Computed values

Q: What does HSE06 with spin–orbit coupling give for tetragonal Ba<sub>3</sub>Zr<sub>2</sub>S<sub>7</sub> (space group I4/mmm)?
A: The thermopower S (undoped, T = 600 K) is -790 uV/K and the thermopower S (undoped, T = 900 K) is -554 uV/K.